With r2SCAN, we obtain for MnIrSi [P$\bar{6}$2m] a formation energy from the elements of -0.7 eV/atom. With r2SCAN+rVV10, we obtain for anatase (TiO$_2$) a formation energy from the elements of -3.4 eV/atom. In the lab, TiO2 (I41/amd) shows a formation enthalpy of -941.4 kJ/mol (anatase, 298 K). Calculations on WMo$_2$O$_7$ [P4/mbm] with r2SCAN+rVV10 yield a formation energy from the elements of -2.0 eV/atom. With r2SCAN+U, we obtain for BeV$_4$O$_9$ [P4/n] a formation energy from the elements of -2.5 eV/atom. With r2SCAN+rVV10, we obtain for As₂TeSeS [Cc] a formation energy from the elements of -0.1 eV/atom. Calculations on AgCuSF$_6$ [P1] with r2SCAN+rVV10 yield a formation energy from the elements of -1.6 eV/atom. With r2SCAN, we obtain for SrCuAsF$_7$ [P$\bar{1}$] a formation energy from the elements of -2.7 eV/atom. With r2SCAN+rVV10, we obtain for FeInIrS$_5$ [P$\bar{1}$] a formation energy from the elements of -0.5 eV/atom. With r2SCAN, we obtain for Hf$_5$Mo$_2$Co$_8$Al$_5$ [I4/mmm] a formation energy from the elements of -0.4 eV/atom. Calculations on Rb$_7$Li$_5$Cd$_3$Mn$_2$Fe$_2$Se$_{14}$ [F222] with r2SCAN+rVV10 yield a formation energy from the elements of -1.2 eV/atom. With r2SCAN, we obtain for WBO$_4$ [I4$_1$/amd] a formation energy from the elements of -2.3 eV/atom. Calculations on MgZnGa2O5 [Pna21] (no spin) with r2SCAN+U yield a formation energy from the elements of -2.2 eV/atom. With r2SCAN, we obtain for W$_4$Fe$_2$Ge [I4/mmm] (non-spin-polarized) a formation energy from the elements of 0.3 eV/atom. With r2SCAN, we obtain for PmScSiO$_5$ [P$\bar{1}$] a formation energy from the elements of -3.6 eV/atom. With r2SCAN+rVV10, we obtain for InSiPS$_2$ [P222] a formation energy from the elements of -0.6 eV/atom. With r2SCAN+rVV10, we obtain for TiPt$_3$Sb$_5$ [P1] a formation energy from the elements of -0.6 eV/atom.